Calculated properties

Q: What does ωB97X-D3(BJ) give for Sn(CH₃)₄ + GeH₂ → Sn(GeH₂CH₃)(CH₃)₃ (insertion, gas phase)?
A: The Hirshfeld charge of the tin atom in the product is 0.41 e and the Hirshfeld charge of the germanium atom in the product is 0.17 e.